Simulation summary

When substitutional Hf on the Al site at the 180° domain wall lying in the (10-10) plane of wurtzite AlN (IDB*-type inversion domain wall (zigzag), defect in the +1 charge state, areal defect density 1/185 Å⁻²) is calculated with r2SCAN+rVV10 (remark: not checked against measurements; uncorrected for its images' field, which can attract the wall), the binding energy to the wall (positive if they attract) is 0.018 eV and the size of its energy difference between the two domains is 0.000 eV.